{"formula": "cleavage of the MoCl4–NH2 bond in gas-phase MoCl4(NH2)", "xc": "CCSD(T)//ωB97X-D3(BJ)", "remark": "not checked against measurements; some of this molecule's thresholds have a large triples correction", "bond dissociation energy at 0 K [eV]": 2.25}
{"formula": "gas-phase dissociation RuEt(CO) → RuEt + CO", "xc": "B2GP-PLYP-D3(BJ)//ωB97X-D3(BJ)", "remark": "not checked against measurements; a species has a lower, rearranged form", "bond dissociation energy at 0 K [eV]": 2.59}
{"formula": "the gas-phase dissociation SnCl2(NEt2) → SnCl2 + NEt2", "xc": "r²SCAN-D4//ωB97X-D3(BJ)", "remark": "not checked against measurements", "bond dissociation energy at 0 K [eV]": 1.08}
{"formula": "gas-phase dissociation BMe2(OiPr) → BMe2 + OiPr", "xc": "B2GP-PLYP-D3(BJ)//ωB97X-D3(BJ)", "remark": "not checked against measurements", "bond dissociation energy at 0 K [eV]": 5.89}
{"formula": "gas-phase dissociation SiI(OMe) → SiI + OCH3", "xc": "CCSD(T)//ωB97X-D3(BJ)", "remark": "not checked against measurements", "bond dissociation energy at 0 K [eV]": 4.68}
{"formula": "reaction PHBr(g) → PH(g) + Br(g)", "xc": "ωB97M-V//ωB97X-D3(BJ)", "remark": "not checked against measurements", "bond dissociation energy at 0 K [eV]": 2.73}
{"formula": "the gas-phase dissociation HfF(NMe2)2 → Hf(NMe2)2 + F", "xc": "ωB97M-V//ωB97X-D3(BJ)", "remark": "not checked against measurements", "bond dissociation energy at 0 K [eV]": 6.65}
{"formula": "the gas-phase dissociation SeH(SMe) → Se(SMe) + H", "xc": "PBE0-D3(BJ)//ωB97X-D3(BJ)", "remark": "not checked against measurements", "bond dissociation energy at 0 K [eV]": 2.65}
{"formula": "the gas-phase dissociation SiH2(SiMe3) → SiH2 + SiMe3", "xc": "ωB97M-V//ωB97X-D3(BJ)", "remark": "not checked against measurements", "bond dissociation energy at 0 K [eV]": 2.45}
{"formula": "the gas-phase dissociation Ir(OAc)3 → Ir(OAc)2 + OAc", "xc": "ωB97M-V//ωB97X-D3(BJ)", "remark": "not checked against measurements", "bond dissociation energy at 0 K [eV]": 3.45}
{"formula": "gas-phase dissociation SiH2F(NsBu2) → SiH2(NsBu2) + F", "xc": "PBE0-D3(BJ)//ωB97X-D3(BJ)", "remark": "not checked against measurements", "bond dissociation energy at 0 K [eV]": 6.40}
{"formula": "gas-phase dissociation Ga(allyl)Me2 → GaMe2 + allyl", "xc": "B2GP-PLYP-D3(BJ)//ωB97X-D3(BJ)", "remark": "not checked against measurements", "bond dissociation energy at 0 K [eV]": 2.59}